Formula, Space group, Case, Theory, Remark, Formation enthalpy [eV]
Hf2CN, R-3m, "neutral Hf vacancy (next to 6 C), 32-atom cell, from the pure elements", PBE, doubtful: it includes the strain energy of another functional's geometry, 7.32
InGa2Al3N6, Cm, "neutral N vacancy (site 2 of 6), 36-atom cell, from the pure elements", PBEsol, -, 4.45
tetragonal barium palladium fluoride BaPdF4, I4/mcm, "V_Ba×, 24-atom supercell, referenced to the pure elements", PBE, -, 9.68
trigonal In3GaSe3S, P3m1, "In_Se× (site 3 of 3), 32-atom supercell, referenced to the pure elements", PBE+D3, doubtful: it includes the strain energy of another functional's geometry, 2.56
Si4Ge3C, P-43m, "neutral C vacancy, 64-atom cell, from the pure elements", PET-OMat-S (machine-learned potential), -, 1.52
Ta2AsP, P-6m2, "neutral Ta vacancy, 36-atom cell, from the pure elements", MACE-MPA-0 (machine-learned potential), -, 2.23
rhombohedral ordered In0.25Ga0.75P, R3m, "V_Ga× (site 3 of 3), 32-atom supercell, referenced to the pure elements", PBE, -, 4.05
orthorhombic Li3NbS2Te2, Cmm2, "S_Te×, 32-atom supercell, referenced to the pure elements", PBE, doubtful: it includes the strain energy of another functional's geometry, -1.15
trigonal gallium aluminum nitride Ga2AlN3, P3m1, "V_N× (site 5 of 6), 36-atom supercell, referenced to the pure elements", MACE-MPA-0+D3(BJ) (machine-learned potential), -, 3.55
cubic mercury manganese oxide HgMnO3, Pm-3m, "Hg_Mn×, 40-atom supercell, referenced to the pure elements", r2SCAN, -, 9.23
hexagonal-diamond Ge, P63/mmc, "neutral Ge interstitial, 48-atom cell, from the pure elements", SevenNet-0 (machine-learned potential), -, 1.23
monoclinic Sn2GeSi3N8, Pm, "V_Sn× (site 2 of 2), 28-atom supercell, referenced to the pure elements", PBE, -, 7.20
monoclinic InGaAsSb, Pm, "V_In× (site 2 of 3), 24-atom supercell, referenced to the pure elements", PBEsol, doubtful, 2.69
beta-GaS, P63/mmc, "neutral S-on-Ga antisite, 32-atom cell, S-rich", PBE+D3, doubtful: it includes the strain energy of another functional's geometry, 1.19
monoclinic Ga2AlInAs2BiSb, Pm, "Li_i×, 32-atom supercell, referenced to the pure elements", PBE, doubtful: it includes the strain energy of another functional's geometry, -0.15
tetragonal hafnium zirconium titanium oxide Hf2ZrTiO8, I-42m, "V_Hf×, 24-atom supercell, referenced to the pure elements", MACE-MPA-0+D3(BJ) (machine-learned potential), -, 16.51
rhombohedral yttrium scandium aluminum nitride YSc3AlN5, R3m, "V_N× (site 3 of 5), 30-atom supercell, referenced to the pure elements", r²SCAN+D3(BJ)+SOC, doubtful: it includes the strain energy of another functional's geometry, 3.54
epsilon-Ni3N, -, "V_N×, 24-atom supercell, Ni-rich conditions", MACE-MPA-0 (machine-learned potential), -, 0.24
triclinic ordered Ta0.25Nb0.75P, P1, "V_Nb× (site 1 of 3), 24-atom supercell, referenced to the pure elements", PBE, doubtful: it includes the strain energy of another functional's geometry, 4.46
hexagonal intermetallic ReRu3, P63/mmc, "Re_Ru×, 24-atom supercell, Re-rich conditions", PBEsol, -, -0.08
α-cristobalite-like CO2, P41212, "Li_i×, 24-atom supercell, O-rich conditions", PBEsol, -, 1.30
Ni3Zn2O8, P63mc, "neutral Zn vacancy (4-fold site), 26-atom cell, from the pure elements", PBE, -, 4.59
TlBiSe2, R-3m, "neutral Bi interstitial, 28-atom cell, from the pure elements", PET-MAD-S 1.6 (machine-learned potential), -, 2.04
orthorhombic CdHgSSe, Pmm2, "S_Hg×, 32-atom supercell, referenced to the pure elements", PET-MAD-S 1.6 (machine-learned potential), -, 1.97
SiO2, Imma, "neutral O vacancy (site 2 of 3), 36-atom cell, O-rich", MACE-MPA-0 (machine-learned potential), -, 6.00
cubic ordered LaMg0.75Zn0.25, Im-3m, "V_Mg×, 32-atom supercell, referenced to the pure elements", r2SCAN, -, 0.96
trigonal ordered Sn0.5Ge0.5O2, P-3m1, "H_i×, 24-atom supercell, referenced to the pure elements", LDA, doubtful: it includes the strain energy of another functional's geometry, -0.80
orthorhombic ordered Sn0.25Si0.75O2, Cmmm, "V_Si× (site 1 of 2), 24-atom supercell, referenced to the pure elements", r2SCAN, -, 14.01
hexagonal TaWS2Se2, P-6m2, "Li_i×, 24-atom supercell, referenced to the pure elements", PET-OMat-S (machine-learned potential), doubtful: it includes the strain energy of another functional's geometry, -1.37
δ-MoN, P63mc, "V_Mo× (site 2 of 2), 32-atom supercell, Mo-rich conditions", revPBE, doubtful: it includes the strain energy of another functional's geometry, 0.83
zinc-blende ZnS, -, "Cu_i×, 32-atom supercell, Zn-rich conditions", r²SCAN+rVV10, doubtful: it includes the strain energy of another functional's geometry, 3.09
tetragonal indium gallium aluminum antimonide InGaAl2Sb4, I-42m, "In_Al×, 32-atom supercell, referenced to the pure elements", PBEsol, -, 0.13